- rhombohedral Sb3As (R-3m), biaxially strained by -1.5% in the (0001) plane: DFT-PBE lattice constant a 8.384 Å, lattice constant c 11.60 Å, density 6.209 g/cm³, mean distance to the nearest neighbour 2.750 Å, shortest distance from As to its first shell of neighbours 2.750 Å, longest distance from As to its first shell of neighbours 2.750 Å
- hexagonal ZrSc2N2S2 (P-6m2): DFT (r2SCAN) mean electron mass 0.86 m_e
- cubic W2NaO4 (Fd-3m): DFT-PBEsol density 9.128 g/cm³, mean distance to the nearest neighbour 2.060 Å, lattice constant a 8.714 Å, mean distance from the W site to its 6 nearest neighbours 2.090 Å
- Ge3N4 (P31c), +2% uniaxial strain along [0001], other dimensions held: DFT-PBE mean electron mass 0.23 m_e